Computed values

GaN, defect pair of Mn at the Ga position and B at the Ga position (Mn_Ga–B_Ga), charge 0, spin 2, about C1 symmetry, nucleus: Ga with 4 N at 1.93 to 1.99 Å, 3.12 Å from the atom with the most spin / PBEsol on HSE06 geometries (remark: the isotropic part lacks core polarization) / Fermi contact term for ⁶⁹Ga: 15.7 MHz / dipolar hyperfine coupling T(⁶⁹Ga) (A∥ = A_iso + 2T): 1.23 MHz